DFT results

r²SCAN+U predicts that FeGa₃O₆ in Cm has a maximum local magnetic moment of 3.98 μ_B, a saturation magnetisation μ_0M_s of 0.00 T and an energy by which FM order is favored over the best competing order of -17 meV per magnetic atom.

a learned potential, which relaxed it where DFT didn't gives zirconium dichloride (ZrCl₂) in C2/m a volume after relaxation with a machine-learning potential only of 21.68 Å3/atom, a formation energy (MLIP relaxation, no DFT) of -1.803 eV/atom and an energy above hull (E_hull) from relaxation with only a machine learning interatomic potential of 125 meV atom⁻¹.

PBE gives Ni₃Os₂Si₂O₁₂ in C2/m a maximum local magnetic moment of 0.49 μ_B, a saturation magnetisation μ_0M_s of 0.25 T, an absolute spin polarisation at the Fermi level of 71 % and an energy by which FM order is favored over the best competing order of 5 meV per magnetic atom.

r2SCAN predicts that Pd₅HgP in P4/mmm has a shear modulus μ of 49 GPa and a Young's modulus E of 133 GPa.

r2SCAN predicts that Co₃ZnH in Pm-3m has a heat of formation of 0.08 eV/atom.

HSE06 gives cubic Rb3Bi in Fm-3m a theoretical minimum vertical gap between the valence and conduction bands of 0.78 eV.

r2SCAN gives YbCoIn5 in P4/mmm a shear modulus μ of 40 GPa and a Young's modulus E of 101 GPa.

PBE gives V₂FeB₆ in R-3m a net spin moment of 0.00 μB per atom.

As measured, LuCuSe2 (trigonal, P-3) has a density of 7.35 g/cm³ (X-ray). r2SCAN predicts that LuCuSe2 in I-42d has a ρ_calc of 6.40 g/cm^3, an energy above the lowest-energy combination of other phases of 211 meV atom⁻¹ and an E_coh of 4.48 eV/atom.

r²SCAN+rVV10, harmonic gives Pd₃S₄Cl₂ in C2/m a lowest Γ-point optical phonon frequency (r2SCAN, negative if imaginary) of 41 1/cm, a highest optical phonon frequency at the Gamma point calculated with r2SCAN without LO/TO splitting of 442 1/cm, a lowest r2SCAN vibrational frequency among modes that double the unit cell (negative for an imaginary mode) of 13 1/cm, a r²SCAN minimum phonon frequency (negative if imaginary, otherwise set to 0) of 0 1/cm, a r²SCAN maximum phonon frequency ω_max of 446 1/cm and a ⟨ω_ph⟩ (r2SCAN) of 220 1/cm.

Experiment gives SrRh2 (Cu2Mg type (C15), Fd-3m) a density of 8.605 g/cm³. r2SCAN gives SrRh₂ in P6₃/mmc a ρ_calc of 8.57 g/cm^3, an energy above the lowest-energy combination of other phases of 12 meV atom⁻¹, an E_coh of 4.49 eV/atom and a density of states at the Fermi level of 0.72 per eV per atom.

r2SCAN gives Mn₂Fe₂Se₅ in P-4 a net spin moment of 0.00 μB per atom.